Calculated properties

* O vacancy decorated with two H atoms in amorphous InGaZnO4 quenched at 3 K/ps, mean across sites: HISS + transition-state theory with r2SCAN prefactors (remark: a learned potential made the glass; not checked against measurements; in r2SCAN it would probably ionise first at some sites) log10 of the lowest-barrier hop's rate per second (charge 0, from two H on metals to one H on metal and a hydroxyl, at 100 °C) -6.9, log10 of the lowest-barrier hop's rate per second (charge 0, from two H on metals to one H on metal and a hydroxyl, at 250 °C) -1.3, log10 of the lowest-barrier hop's rate per second (charge 0, from two H on metals to one H on metal and a hydroxyl, at 400 °C) 1.9